[RPBE ΔSCF on r2SCAN+rVV10 geometries] clean Ir(111), C atom (in C10H8Ru; bonded to H, 2 C and Ru; C-C 1.42 to 1.43 Å, C-Ru 2.18 Å; one of 4 alike) of reacted RuCp2 (split into C10H8Ru (on Ir) and 2 × H (on Ir)), surface concentration Γ = 0.98 nm⁻² (remark: its lab check passed, but had no case like this; other products may be lower; a charge-transfer final state, so the main line may lie higher): Fermi-referenced C 1s XPS binding energy calibrated to a single measured peak = 285.12 eV
[harmonic transition-state theory on RPBE//rev-vdW-DF2] O-transfer step from adsorbed OCHC(O)O to the Cu(111) surface, OCHC(O)O* → CHC(O)O* + O*: log10 of the rate constant of the forward reaction in s⁻¹ at 200 °C = -12.4, log10 of the rate constant of the forward reaction in s⁻¹ at 300 °C = -8.2, log10 of the rate constant of the forward reaction in s⁻¹ at 400 °C = -5.2, log10 of the reverse reaction rate per site in s⁻¹ at unit coverages and 300 °C = 6.0
[PBE0-D3(BJ)/SMD//B3LYP-D4] aqueous-phase oxidation by the HO2⁻ anion of the Ge–H bond in SiGe modeled as a Ge(SiH3)F2–H cluster, 1 M etchant, +3 explicit H2O, multi-step oxidation (remark: this method missed its lab check; ωB97M-V's barriers for Ge and SiGe are far above those from measured etch rates): overall free-energy barrier ΔG‡ (25 °C, largest climb from the reactants or any earlier minimum, even an off-pathway one) = 103.8 kJ mol⁻¹, log10 of the per-bond transition state theory rate in s⁻¹ at 25 °C in 1 M etchant = -5.4
[r2SCAN-D4//ωB97X-D3(BJ)] gas-phase dissociative ionization e⁻ + SiHMeCl2 → SiHMeCl⁺ + Cl + 2 e⁻ (remark: not checked against measurements): 0 K thermochemical limit for the reaction = 12.09 eV